{"formula": "rhombohedral BaMgPdZn", "sg": "R3m", "case": "Ca incorporated on the Mg sublattice (Ca_Mg), sublattice concentration 1/8", "xc": "DFT (r2SCAN)", "substitution energy [eV]": 0.5}
{"formula": "Ta2RuSi2", "sg": "C2/m", "case": "Al substituting for Si, 1 in 12", "xc": "DFT (LDA)", "remark": "doubtful: it includes the strain energy of another functional's geometry", "substitution energy [eV]": 1.0}
{"formula": "tetragonal CuGa4Al", "sg": "I4/mcm", "case": "Ge incorporated on the Al sublattice (Ge_Al), sublattice concentration 1/4", "xc": "DFT (PBEsol)", "substitution energy [eV]": 0.4}
{"formula": "cubic Ta3Zn2N", "sg": "P4_132", "case": "Zr incorporated on the Ta sublattice (Zr_Ta), sublattice concentration 1/12", "xc": "OFR2", "remark": "doubtful: it includes the strain energy of another functional's geometry", "substitution energy [eV]": -0.3}
{"formula": "Ti3B4", "sg": "C2/m", "case": "Cd substituting for Ti (7-fold site), 1 in 15", "xc": "r2SCAN-L", "remark": "doubtful: it includes the strain energy of another functional's geometry", "substitution energy [eV]": 3.9}
{"formula": "tetragonal Nb3Au2", "sg": "I4/mmm", "case": "Pt incorporated on the Au sublattice (Pt_Au), sublattice concentration 1/10", "xc": "hybrid DFT (HSE06)", "substitution energy [eV]": -0.9}
{"formula": "hexagonal Co3Si", "sg": "P6_3/mmc", "case": "vanadium incorporated on the Si sublattice, sublattice concentration 1/6", "xc": "DFT (PBEsol)", "substitution energy [eV]": 0.7}
{"formula": "Ti5Se4", "sg": "I4/m", "case": "Te substituting for Se, 1 in 12", "xc": "r2SCAN+SOC", "remark": "doubtful: it includes the strain energy of another functional's geometry", "substitution energy [eV]": 1.1}
{"formula": "β-cristobalite SiO2", "sg": "I-42d", "case": "Be substituting for Si, 1 in 16", "xc": "DFT (r2SCAN)", "substitution energy [eV]": 6.7}
{"formula": "orthorhombic SrCuO2", "case": "Gd incorporated on the Sr sublattice (Gd_Sr), sublattice concentration 1/8", "xc": "DFT (PBEsol)", "substitution energy [eV]": -1.5}
{"formula": "trigonal Al2BPAs2", "sg": "P3m1", "case": "Cd incorporated on the Al sublattice (Cd_Al) (next to 3 As and 1 P), sublattice concentration 1/8", "xc": "DFT (PBEsol)", "substitution energy [eV]": 1.5}
{"formula": "orthorhombic Y4Pd3Cu", "sg": "Pmm2", "case": "Sr incorporated on the Y sublattice (Sr_Y) (next to 7 Pd), sublattice concentration 1/16", "xc": "PET-OMat-S (machine-learned potential)", "substitution energy [eV]": 0.9}
{"formula": "monoclinic Ca2MgRuO6", "sg": "C2/m", "case": "Sr incorporated on the Mg sublattice (Sr_Mg), sublattice concentration 1/4", "xc": "BEEF-vdW", "remark": "doubtful: it includes the strain energy of another functional's geometry", "substitution energy [eV]": 1.3}
{"formula": "D88 pentatitanium trisilicide", "case": "Bi incorporated on the Si sublattice (Bi_Si), sublattice concentration 1/18", "xc": "r2SCAN+rVV10", "substitution energy [eV]": 2.1}
{"formula": "monoclinic Cd2HgTe3", "sg": "Cc", "case": "Al incorporated on the Hg sublattice (Al_Hg), sublattice concentration 1/6", "xc": "rev-vdW-DF2", "remark": "doubtful: it includes the strain energy of another functional's geometry", "substitution energy [eV]": -0.4}
{"formula": "chalcopyrite BeGeAs2", "case": "Te incorporated on the As sublattice (Te_As), sublattice concentration 1/20", "xc": "DFT (PBEsol)", "substitution energy [eV]": 1.0}
{"formula": "AlB2-type yttrium diboride", "case": "Cd incorporated on the Y sublattice (Cd_Y), sublattice concentration 1/8", "xc": "PET-OMAD-S (machine-learned potential)", "substitution energy [eV]": 3.1}
{"formula": "PtPd2Ni5Si4", "sg": "Pm", "case": "As substituting for Si (next to 5 Ni, 2 Pd and 2 Pt), 1 in 8", "xc": "r2SCAN+SOC", "substitution energy [eV]": 1.1}
{"formula": "tetragonal Y2VPO8", "sg": "I-4m2", "case": "N incorporated on the P sublattice (N_P), sublattice concentration 1/4", "xc": "TM", "remark": "doubtful: it includes the strain energy of another functional's geometry", "substitution energy [eV]": 10.0}
{"formula": "trigonal Rh3Ge2", "sg": "P-3m1", "case": "Sn incorporated on the Ge sublattice (Sn_Ge), sublattice concentration 1/12", "xc": "DFT (PBEsol)", "substitution energy [eV]": 0.8}
{"formula": "YVO4", "sg": "I41/amd", "case": "Zn substituting for V, 1 in 8", "xc": "DFT (PBEsol)", "substitution energy [eV]": 10.6}
{"formula": "Sr2PdCuAs2", "sg": "P-6m2", "case": "Ca substituting for Sr, 1 in 8", "xc": "OFR2", "remark": "doubtful: it includes the strain energy of another functional's geometry", "substitution energy [eV]": 0.2}
{"formula": "monoclinic Y3GeTe2", "sg": "C2/m", "case": "I incorporated on the Te sublattice (I_Te) (site 1 of 3), sublattice concentration 1/12", "xc": "vdW-DF3-opt1", "remark": "doubtful: it includes the strain energy of another functional's geometry", "substitution energy [eV]": 0.7}
{"formula": "CsNaC2", "sg": "Pbcm", "case": "Si substituting for C (5-fold site), 1 in 16", "xc": "DFT (LDA)", "remark": "doubtful: it includes the strain energy of another functional's geometry", "substitution energy [eV]": 1.0}
{"formula": "SrCa2Zn2", "sg": "C2/m", "case": "Na substituting for Sr, 1 in 5", "xc": "SOGGA", "remark": "doubtful: it includes the strain energy of another functional's geometry", "substitution energy [eV]": 0.3}
{"formula": "rhombohedral Ta4W3", "sg": "R-3m", "case": "Hf incorporated on the Ta sublattice (Hf_Ta) (next to 4 Ta and 4 W), sublattice concentration 1/16", "xc": "SevenNet-0 (machine-learned potential)", "substitution energy [eV]": 0.4}
{"formula": "triclinic HfSn3Se8", "sg": "P-1", "case": "S incorporated on the Se sublattice (S_Se) (site 1 of 4), sublattice concentration 1/16", "xc": "rVV10", "substitution energy [eV]": -0.5}
{"formula": "trigonal ZrSn2S6", "sg": "P-31m", "case": "As incorporated on the S sublattice (As_S), sublattice concentration 1/18", "xc": "rVV10", "remark": "doubtful", "substitution energy [eV]": 1.8}
{"formula": "FeAl", "sg": "Pm-3m", "case": "Ir substituting for Al, 1 in 16", "xc": "DFT (PBEsol)", "substitution energy [eV]": 0.8}
{"formula": "tetragonal Ru2RhAl3", "sg": "P4/mmm", "case": "Au incorporated on the Rh sublattice (Au_Rh), sublattice concentration 1/4", "xc": "rMS-RPBEl", "remark": "doubtful: it includes the strain energy of another functional's geometry", "substitution energy [eV]": 0.9}
{"formula": "tetragonal Ta2WAl", "sg": "P4/mmm", "case": "Zn incorporated on the Al sublattice (Zn_Al), sublattice concentration 1/8", "xc": "DFT (r2SCAN)", "substitution energy [eV]": 0.5}
{"formula": "trigonal Hf3TiSe4Te4", "sg": "P3m1", "case": "Ta incorporated on the Hf sublattice (Ta_Hf) (next to 3 Se and 3 Te), sublattice concentration 1/9", "xc": "MACE-MPA-0 (machine-learned potential)", "remark": "doubtful: it includes the strain energy of another functional's geometry", "substitution energy [eV]": 1.7}